Sr2In2Al2Te5Se3 [P1] was studied in PET-MAD-S 1.6 (machine-learned potential), where its Voigt–Reuss–Hill shear modulus equals 14.55 GPa, its E_VRH equals 36.77 GPa, its Γ-point frequency of the computational cell's topmost phonon branch equals 359.0 cm⁻¹, its energy relative to the composition-weighted average of SrInAlTe4 and SrInAlSe4 in their P4/nbm forms equals 18.21 meV atom⁻¹, its Poisson's ratio from the Hill-averaged bulk and shear moduli equals 0.263 and its longitudinal acoustic velocity (polycrystalline average) equals 3.079 km/s. Within hybrid DFT (HSE06), In4NP2As [#156] is found to have a Voigt–Reuss–Hill shear modulus of 31.71 GPa, an E_VRH of 83.14 GPa, a C11 of 112.8 GPa, a C12 of 54.63 GPa, a C13 of 45.39 GPa and a C33 of 145.6 GPa. Within hybrid DFT (HSE06), Sr2Zn2BiSbF2 [P4mm] (remark: doubtful: the cell is unstable against strain in DFT) is found to have a Voigt–Reuss–Hill shear modulus of 16.36 GPa, an E_VRH of 43.94 GPa, a C11 of 105.6 GPa, a C12 of 17.51 GPa, a C13 of 30.34 GPa and a C33 of 59.99 GPa. Within PET-OMAD-S (machine-learned potential), BeCu2GeSeS3 [#8] is found to have a Voigt–Reuss–Hill shear modulus of 37.86 GPa, an E_VRH of 98.41 GPa, a Γ-point frequency of the computational cell's topmost phonon branch of 542.4 cm⁻¹, an energy relative to the composition-weighted average of BeCu2GeS4 and BeCu2GeSe4 in their I-42m forms of 4.097 meV atom⁻¹, a Poisson's ratio from the Hill-averaged bulk and shear moduli of 0.300 and a longitudinal acoustic velocity (polycrystalline average) of 5.396 km/s. Within DFT (PBEsol), AgAlS2 [R-3m] is found to have a Voigt–Reuss–Hill shear modulus of 21.80 GPa, an E_VRH of 59.82 GPa, a C11 of 114.5 GPa, a C12 of 35.51 GPa and a C13 of 42.46 GPa. Be5Se2Te3 [I-4m2] was studied in PET-OMat-S (machine-learned potential), where its Voigt–Reuss–Hill shear modulus equals 42.89 GPa, its E_VRH equals 104.3 GPa, its C11 equals 125.2 GPa, its C12 equals 18.70 GPa, its C13 equals 40.20 GPa and its C33 equals 102.8 GPa. In2Ga3As3Sb2 [R3m] was studied in MACE-MPA-0 (machine-learned potential), where its Voigt–Reuss–Hill shear modulus equals 21.23 GPa, its E_VRH equals 55.33 GPa, its C11 equals 78.65 GPa, its C12 equals 31.05 GPa, its C13 equals 27.17 GPa and its C33 equals 93.90 GPa. Within DFT (PBEsol), InAl2As2Bi [#156] is found to have a Voigt–Reuss–Hill shear modulus of 26.57 GPa, an E_VRH of 68.60 GPa, a C11 of 94.54 GPa, a C12 of 38.28 GPa, a C13 of 30.16 GPa and a C33 of 106.0 GPa. BaSrSn2S4 [P2/m] was studied in DFT (PBEsol), where its Voigt–Reuss–Hill shear modulus equals 28.02 GPa, its E_VRH equals 71.83 GPa, its Poisson's ratio from the Hill-averaged bulk and shear moduli equals 0.281, its longitudinal acoustic velocity (polycrystalline average) equals 4.486 km/s and its speed of sound (shear waves, polycrystal) equals 2.474 km/s. Within DFT (PBEsol), Tl2SnZn2Te4 [C2/m] is found to have a Voigt–Reuss–Hill shear modulus of 13.12 GPa, an E_VRH of 34.03 GPa, a Poisson's ratio from the Hill-averaged bulk and shear moduli of 0.297, a longitudinal acoustic velocity (polycrystalline average) of 2.521 km/s and a speed of sound (shear waves, polycrystal) of 1.355 km/s. InAlB2SbP3 [#25] was studied in PET-MAD-S 1.6 (machine-learned potential), where its Voigt–Reuss–Hill shear modulus equals 50.84 GPa, its E_VRH equals 128.9 GPa, its Γ-point frequency of the computational cell's topmost phonon branch equals 665.5 cm⁻¹, its energy relative to the composition-weighted average of InAlB2P4 and InAlB2Sb4 in their Pmm2 forms equals 27.75 meV atom⁻¹, its Poisson's ratio from the Hill-averaged bulk and shear moduli equals 0.268 and its Vickers hardness (empirical model) equals 7.677 GPa. BaS [#194] was studied in DFT (r2SCAN), where its Voigt–Reuss–Hill shear modulus equals 22.74 GPa, its E_VRH equals 58.04 GPa, its C11 equals 66.60 GPa, its C12 equals 32.46 GPa and its C13 equals 23.04 GPa.